Simulation summary

Ti3Fe20B6 (Fm-3m)
functional: r²SCAN
energy of formation: -0.23 eV per atom

AcCuMgSe3 (P21/m)
functional: r²SCAN
energy of formation: -1.51 eV per atom

Zr6RuSn2 (P-62m)
functional: r²SCAN
energy of formation: -0.51 eV per atom

Cs3PmAc2Se6 (C2/m)
functional: r²SCAN+rVV10
energy of formation: -2.08 eV per atom

Mo2CoNi (Pmmm)
functional: r²SCAN
energy of formation: 0.08 eV per atom

C12H11HgI2N9O (P-1)
functional: r²SCAN+rVV10
energy of formation: -0.03 eV per atom

NbMnB (P-62m)
functional: r²SCAN
energy of formation: -0.50 eV per atom

K2AgCuCl6 (C2/m)
functional: r²SCAN+rVV10
energy of formation: -1.37 eV per atom

Fe4Pd15Pt (P4/mmm)
functional: r²SCAN
energy of formation: -0.14 eV per atom

LiAcRuH6 (P-6m2)
functional: r²SCAN
energy of formation: -0.47 eV per atom

CsCuScBr6 (P1)
functional: r²SCAN+rVV10
energy of formation: -1.45 eV per atom

P4S7 (P21/c)
functional: r²SCAN+rVV10
energy of formation: -0.22 eV per atom
experimental value: formation enthalpy = -323.3 kJ/mol (298 K)

C12H12I2N2Zn (C2/c)
functional: r²SCAN+rVV10
energy of formation: -0.14 eV per atom

FrYSe4 (P4/nbm)
functional: r²SCAN+rVV10
energy of formation: -1.36 eV per atom

CsTlPo2 (I4/mcm)
functional: r²SCAN+rVV10
energy of formation: -0.56 eV per atom

MnAu5Bi (P4/mmm)
functional: r²SCAN
energy of formation: -0.07 eV per atom